Computed values

[r2SCAN] (011) Be2Cl4S3Se3Sn3 surface [P2/m] (remark: perhaps lowered by a distortion): γ_surf = 0.2 J m⁻²
[r2SCAN] tricalcium phosphate (Ca3(PO4)2) [P-1], (-111) surface: γ_surf = 0.7 J m⁻²
[r2SCAN] (01-12) BaMg4N4Sr surface [P-3m1]: γ_surf = 0.7 J m⁻²
[PBEsol] Sc6HfZr2 [Amm2], (102) surface: γ_surf = 1.5 J m⁻²
[r2SCAN] (0001) Al7CrO12 surface [R-3]: γ_surf = 1.8 J m⁻²
[r²SCAN+rVV10] (110) Ta3U surface [Fm-3m]: γ_surf = 2.5 J m⁻²
[r2SCAN] (110) NiPd2Te2 surface [C2], treated as non-magnetic: γ_surf = 0.6 J m⁻²
[r²SCAN+rVV10] (101) CdCu2Mg3Rh2Sb4 surface [Pm]: γ_surf = 0.8 J m⁻²
[r2SCAN] Cs2Sr2TiNb2O10 [Fmm2], (100) surface: γ_surf = 0.1 J m⁻²
[r2SCAN] (230) BeMgN4Si2 surface [Pc] (remark: may be polar): γ_surf = 2.4 J m⁻²
[r²SCAN+rVV10] (110) Ga2Rb2Se3 surface [C2/m]: γ_surf = 0.4 J m⁻²
[r2SCAN] (331) MgTaZn6 surface [Fm-3m]: γ_surf = 1.6 J m⁻²
[r2SCAN] Ba3Sr9Bi4I4Br8 [P4/mmm], (101) surface: γ_surf = 0.3 J m⁻²
[r²SCAN+U+rVV10] (001) high-pressure delta-vanadium pentoxide surface: γ_surf = 0.6 J m⁻²
[r²SCAN+rVV10] (021) CdO6PdSn2 surface [Cmmm]: γ_surf = 1.3 J m⁻²
[r2SCAN] (210) OsSc2 surface [Pnma]: γ_surf = 1.4 J m⁻²
[r2SCAN] (0001) Ga3O5Rb surface [R-3c]: γ_surf = 0.4 J m⁻²
[r²SCAN+rVV10] (0001) CaS2Sn surface [R-3m]: γ_surf = 0.3 J m⁻²
[r2SCAN] (001) Ge5Rh3Tm2 surface [C2/c]: γ_surf = 1.0 J m⁻²
[r2SCAN] cobalt(II) telluride (CoTe) [P-3m1], (0001) surface: γ_surf = 0.0 J m⁻²
[r2SCAN] (10-10) Ag3S6Sc2Y surface [P31m]: γ_surf = 0.6 J m⁻²
[r2SCAN] (03-1) Ca12GeHf5O24 surface [P-1]: γ_surf = 1.2 J m⁻²
[r2SCAN] (213) Be3Ni surface [I4/mmm], treated as non-magnetic: γ_surf = 2.4 J m⁻²
[r²SCAN+rVV10] Th3PaC4 [P4/mmm], (110) surface: γ_surf = 1.1 J m⁻²
[r2SCAN] (001) modified spinel magnesium orthosilicate surface (remark: may be polar): γ_surf = 2.2 J m⁻²
[r2SCAN] (311) spinel cadmium thioaluminate surface [Fd-3m]: γ_surf = 0.6 J m⁻²
[PBEsol] (001) La4N4OY surface [C2/m]: γ_surf = 0.9 J m⁻²
[r2SCAN] (010) NbSi surface [Cmcm]: γ_surf = 1.7 J m⁻²
[PBEsol] (02-21) Li24NiP4Zn7 surface [P3m1], treated as non-magnetic: γ_surf = 0.7 J m⁻²
[r2SCAN] (101) Na4Nb2S11 surface [C2]: γ_surf = 0.1 J m⁻²
[r2SCAN] Cr2O2(TeO3) [P-1], (001) surface: γ_surf = 0.3 J m⁻²
[r²SCAN+rVV10] (210) OP2Sr3 surface [P4/mbm] (remark: may be polar): γ_surf = 1.0 J m⁻²